Formula, Space group, Theory, Remark, Result
RhNiSi3Ge, "P2_1/m, no. 11", hybrid DFT (HSE06), doubtful: it includes the strain energy of another functional's geometry, relative energy vs. Pm ordering 1.186 meV per atom
BeCP2, "I-42d, no. 122", LAK, -, volume per atom 20 A^3/atom